formula  space group  theory  result
Li4TiO4  Cmcm  r²SCAN with spin–orbit coupling  spin splitting of the valence band 0.00 meV; linear-in-k valence-band spin-splitting parameter 0.00 eV Å; spin-orbit-induced spin splitting in the conduction band 0.00 meV; spin-splitting parameter α of the conduction band 0.00 eV Å
Sr7Mn4O15  P21/c  r²SCAN+U shifted to the HSE06 gap  n(0) 2.11; electronic dielectric constant 4.44; real refractive index (589 nm) 2.19; long-wavelength birefringence 0.062; birefringence at 589 nm 0.073; constringence 18